Compound; Space group; System; Method; Remark; Result
intermetallic Co2AgCu2In; P3m1, no. 156; -; r2SCAN; -; "density of states within about 0.2 eV of the Fermi level 0.795 states/eV per atom; spin polarisation near the Fermi level -59.37 %; largest spin moment on one atom 1.608 μB"
manganese copper gallium nitride Mn2CuGaN; P4/mmm, no. 123; -; r2SCAN; not the ground state; "density of states within about 0.2 eV of the Fermi level 0.366 states/eV per atom; spin polarisation near the Fermi level -26.07 %; largest spin moment on one atom 3.496 μB"
Ag2S3; Immm; -; r2SCAN+SOC; -; density of states within about 0.2 eV of the Fermi level 0.393 states/eV per atom
D019 MoIr3; -; biaxially strained by -1.5% in the (0001) plane; MS2; doubtful: the average over energy may be far from the value at the Fermi level itself, and can even change the other way; density of states within about 0.2 eV of the Fermi level 0.568 states/eV per atom
tantalum antimonide Ta5Sb; P-62m, no. 189; -; LDA; -; "density of states within about 0.2 eV of the Fermi level 0.868 states/eV per atom; energy relative to the P2/m structure 236.6 meV/atom"
intermetallic W4V3; R-3m, no. 166; -; PBEsol; -; "density of states within about 0.2 eV of the Fermi level 0.720 states/eV per atom; shear modulus (Hill average) 95.06 GPa; Young's modulus (Hill average) 255.2 GPa; elastic constant C11 389.5 GPa; elastic constant C12 199.9 GPa; elastic constant C13 217.4 GPa"
LuPtC2; P4/nmm; on the lattice of LuNiC2; r2SCAN+rVV10; -; density of states within about 0.2 eV of the Fermi level 0.183 states/eV per atom
intermetallic AgInGa5; P4/mmm, no. 123; biaxially strained by -1.2% in the (110) plane; LDA; -; density of states within about 0.2 eV of the Fermi level 0.397 states/eV per atom
intermetallic Fe8Ag; I4/mmm, no. 139; non-spin-polarized; r2SCAN; -; "density of states within about 0.2 eV of the Fermi level 1.442 states/eV per atom; energy relative to the ferromagnetic start 858.7 meV per Fe atom"
tungsten cobalt silicide WCoSi; F-43m, no. 216; -; r2SCAN; -; "density of states within about 0.2 eV of the Fermi level 1.375 states/eV per atom; mean Fermi velocity 2.330 10⁵ m/s"
intermetallic PtAg2CuAl4; P3m1, no. 156; -; TPSS; -; density of states within about 0.2 eV of the Fermi level 0.185 states/eV per atom
WPtNi2Al4; R3m; -; LDA; -; density of states within about 0.2 eV of the Fermi level 0.551 states/eV per atom
SrNiPdSi; P-3m1; -; LDA; -; density of states within about 0.2 eV of the Fermi level 0.559 states/eV per atom
tungsten titanium molybdenum sulfide WTiMoS6; P3m1, no. 156; -; r2SCAN+rVV10; -; density of states within about 0.2 eV of the Fermi level 0.179 states/eV per atom
intermetallic ZrTa2Fe3; P4/mmm, no. 123; biaxially strained by +1.2% in the (001) plane; rev-vdW-DF2+SOC; -; "density of states within about 0.2 eV of the Fermi level 0.814 states/eV per atom; largest spin moment on one atom 0.854 μB; largest orbital moment on one atom, in size 0.031 μB"
intermetallic CoAg2Cu; P4/mmm, no. 123; -; HSE06; -; "density of states within about 0.2 eV of the Fermi level 0.255 states/eV per atom; largest spin moment on one atom 2.321 μB"